Computed values

Formula; Space group; Method; Compression modulus [GPa]
SnMg3S4; #123; PBEsol; 71
Sr8N4Se; #216; PBEsol; 41
Hf3Sc3Ru4Ga2; I4/mmm; PBEsol; 150
Ag2BaS2; #139; PBEsol; 65